* Fe2Co3Ir2 (C2/m): r2SCAN + spin-orbit coupling iron orbital moment m_orb for the [−0.16 0 1] spin direction 0.079 μ_B, iridium orbital moment m_orb for the [−0.16 0 1] spin direction 0.009 μ_B, μ_orb of Fe (spins ∥ b) 0.078 μ_B, μ_orb of Ir (spins ∥ b) 0.026 μ_B
* FeCoPt6 (P4/mmm): r2SCAN + spin-orbit coupling local orbital moment on Fe for spin quantisation along the a axis 0.041 μ_B, local orbital moment on Co for spin quantisation along the a axis 0.034 μ_B, orbital moment μL of Fe for spins parallel to the c axis 0.044 μ_B, orbital moment μL of Co for spins parallel to the c axis 0.042 μ_B
* TiMnAl6 (P4/mmm): r2SCAN + spin-orbit coupling orbital moment μL of Mn for spins parallel to the c axis 0.017 μ_B, local orbital moment on Mn for spin quantisation along the a axis 0.020 μ_B
* CoNiPd (I4mm): r2SCAN + spin-orbit coupling orbital moment μL of Pd for spins parallel to the c axis 0.030 μ_B, local orbital moment on Pd for spin quantisation along the a axis 0.025 μ_B
* CuAu-type NiPt: r2SCAN + spin-orbit coupling orbital moment μL of Ni for spins parallel to the c axis 0.052 μ_B, orbital moment μL of Pt for spins parallel to the c axis 0.090 μ_B, local orbital moment on Ni for spin quantisation along the a axis 0.016 μ_B, local orbital moment on Pt for spin quantisation along the a axis 0.114 μ_B
* CoIrGaAl (P4mm): r2SCAN + spin-orbit coupling orbital moment μL of Ir for spins parallel to the c axis 0.013 μ_B, local orbital moment on Co for spin quantisation along the a axis 0.021 μ_B, local orbital moment on Ir for spin quantisation along the a axis 0.018 μ_B
* BaCs3F9Mn2 (P-3m1): r2SCAN + spin-orbit coupling orbital moment μL of Mn for spins parallel to the c axis 0.002 μ_B, local orbital moment on Mn for spin quantisation along the a axis 0.002 μ_B
* C15H11Br2MnN3 (C2/c): r2SCAN + spin-orbit coupling m_orb(Mn) for M ∥ [3 0 −2] 0.012 μ_B, m_orb(Br) for M ∥ [3 0 −2] 0.002 μ_B, μ_orb of Mn (spins ∥ b) 0.007 μ_B, μ_orb of Br (spins ∥ b) 0.002 μ_B
* Cr2CuPd6 (Fmmm): r2SCAN + spin-orbit coupling μ_orb of Cr (spins ∥ b) 0.009 μ_B, orbital moment μL of Cr for spins parallel to the c axis 0.025 μ_B
* Fe5LaP3 (Cmcm): r2SCAN + spin-orbit coupling local orbital moment on La for spin quantisation along the a axis -0.018 μ_B, orbital moment μL of La for spins parallel to the c axis -0.013 μ_B
* Sc2TaCo3 (Cmmm): r2SCAN + spin-orbit coupling orbital moment μL of Sc for spins parallel to the c axis -0.012 μ_B, orbital moment μL of Ta for spins parallel to the c axis 0.032 μ_B, μ_orb of Sc (spins ∥ b) -0.012 μ_B, μ_orb of Ta (spins ∥ b) 0.008 μ_B
* CuNi9Zr2 (P4/mmm): r2SCAN + spin-orbit coupling orbital moment μL of Zr for spins parallel to the c axis -0.002 μ_B, local orbital moment on Zr for spin quantisation along the a axis -0.002 μ_B
* MnNNi2Zn (P4/mmm): r2SCAN + spin-orbit coupling orbital moment μL of Mn for spins parallel to the c axis 0.010 μ_B, local orbital moment on Mn for spin quantisation along the a axis 0.001 μ_B
* O6Sr2TaV (I4/m): r2SCAN + spin-orbit coupling vanadium orbital moment m_orb for the [0.82 1 0] spin direction -0.057 μ_B
* Fe4P2Sc (P42/mnm): r2SCAN + spin-orbit coupling orbital moment μL of Sc for spins parallel to the c axis -0.018 μ_B, orbital moment μL of Fe for spins parallel to the c axis 0.064 μ_B, local orbital moment on Sc for spin quantisation along the a axis -0.014 μ_B, local orbital moment on Fe for spin quantisation along the a axis 0.059 μ_B
* CaCo4Zn8 (I4/mmm): r2SCAN + spin-orbit coupling orbital moment μL of Ca for spins parallel to the c axis -0.002 μ_B, local orbital moment on Ca for spin quantisation along the a axis -0.002 μ_B
* GeMnRu (P-62m): r2SCAN + spin-orbit coupling orbital moment μL of Mn for spins parallel to the c axis 0.022 μ_B, orbital moment μL of Ru for spins parallel to the c axis 0.009 μ_B, local orbital moment on Mn for spin quantisation along the a axis 0.024 μ_B, local orbital moment on Ru for spin quantisation along the a axis 0.007 μ_B
* Fe9W2Zr (R-3m): r2SCAN + spin-orbit coupling orbital moment μL of Zr for spins parallel to the c axis -0.019 μ_B, orbital moment μL of W for spins parallel to the c axis 0.049 μ_B, local orbital moment on Zr for spin quantisation along the a axis -0.026 μ_B, local orbital moment on W for spin quantisation along the a axis 0.061 μ_B
* CaO6Rh2 (P-31m): r2SCAN + spin-orbit coupling m_orb(O) for M ∥ [120] 0.009 μ_B, rhodium orbital moment m_orb for the [0.55 0 1] spin direction 0.030 μ_B, oxygen orbital moment m_orb for the [0.55 0 1] spin direction 0.011 μ_B
* CaMnGe (P4/nmm): r2SCAN + spin-orbit coupling orbital moment μL of Mn for spins parallel to the c axis 0.015 μ_B, local orbital moment on Mn for spin quantisation along the a axis 0.013 μ_B
* Mn2FeZn (Pmm2): r2SCAN + spin-orbit coupling local orbital moment on Fe for spin quantisation along the a axis 0.050 μ_B, local orbital moment on Zn for spin quantisation along the a axis -0.002 μ_B, μ_orb of Fe (spins ∥ b) 0.049 μ_B, μ_orb of Zn (spins ∥ b) -0.002 μ_B
* Co6NiRh (Amm2): r2SCAN + spin-orbit coupling local orbital moment on Rh for spin quantisation along the a axis 0.065 μ_B, orbital moment μL of Rh for spins parallel to the c axis 0.064 μ_B
* GaHf2Mn2 (P4/mbm): r2SCAN + spin-orbit coupling orbital moment μL of Hf for spins parallel to the c axis -0.033 μ_B, orbital moment μL of Mn for spins parallel to the c axis -0.006 μ_B, orbital moment μL of Ga for spins parallel to the c axis -0.009 μ_B, m_orb(Hf) for M ∥ [110] -0.025 μ_B, m_orb(Ga) for M ∥ [110] -0.002 μ_B
* vanadium(III) fluoride (VF3) (C2/c): r2SCAN + spin-orbit coupling m_orb(V) for M ∥ [1 0 −1] -0.040 μ_B
* Co5Ga4Mn (P4/mmm): r2SCAN + spin-orbit coupling orbital moment μL of Mn for spins parallel to the c axis 0.014 μ_B, local orbital moment on Mn for spin quantisation along the a axis 0.014 μ_B
* Ti2VZn2 (C2/m): r2SCAN + spin-orbit coupling vanadium orbital moment m_orb for the [0.01 1 0.01] spin direction -0.020 μ_B, vanadium orbital moment m_orb for the [−0.60 0.03 1] spin direction -0.018 μ_B
* Ni3VTe2S2 (Cmm2): r2SCAN + spin-orbit coupling orbital moment μL of V for spins parallel to the c axis -0.010 μ_B, orbital moment μL of Te for spins parallel to the c axis 0.002 μ_B, local orbital moment on V for spin quantisation along the a axis -0.018 μ_B, local orbital moment on Te for spin quantisation along the a axis 0.004 μ_B
* Fe2IrNi2 (C2/m): r2SCAN + spin-orbit coupling iron orbital moment m_orb for the [0.19 0 1] spin direction 0.077 μ_B, nickel orbital moment m_orb for the [0.19 0 1] spin direction 0.040 μ_B, iridium orbital moment m_orb for the [0.19 0 1] spin direction 0.089 μ_B, iron orbital moment m_orb for the [1 0 0.72] spin direction 0.071 μ_B, nickel orbital moment m_orb for the [1 0 0.72] spin direction 0.058 μ_B, iridium orbital moment m_orb for the [1 0 0.72] spin direction 0.084 μ_B
* Co2In5Y (Immm): r2SCAN + spin-orbit coupling local orbital moment on Y for spin quantisation along the a axis -0.009 μ_B, μ_orb of Y (spins ∥ b) -0.012 μ_B, μ_orb of Co (spins ∥ b) 0.092 μ_B
* Co2FePt (I4/mmm): r2SCAN + spin-orbit coupling orbital moment μL of Fe for spins parallel to the c axis 0.061 μ_B, orbital moment μL of Pt for spins parallel to the c axis 0.107 μ_B, m_orb(Fe) for M ∥ [110] 0.061 μ_B, m_orb(Co) for M ∥ [110] 0.069 μ_B, m_orb(Pt) for M ∥ [110] 0.112 μ_B
* FePdSi (P4/nmm): r2SCAN + spin-orbit coupling orbital moment μL of Fe for spins parallel to the c axis 0.046 μ_B, local orbital moment on Fe for spin quantisation along the a axis 0.047 μ_B
* Co2Zn (I4/mmm): r2SCAN + spin-orbit coupling orbital moment μL of Co for spins parallel to the c axis 0.077 μ_B